Calculated properties

hexagonal Mn₃Fe₃Sn₂ in P6̄m2, +1% biaxial strain in the (0001) plane, other dimensions held by DFT (PBEsol) -> near-Fermi-level density of states (DOS, window half-width ≈ 0.2 eV) 0.793 states/eV per atom, spin polarisation near the Fermi level 24.26 %, max. atomic spin moment ms 1.907 μ_B, energy relative to the unstrained structure 2.802 meV per atom, average in-plane stress (tensile positive) 3.418 GPa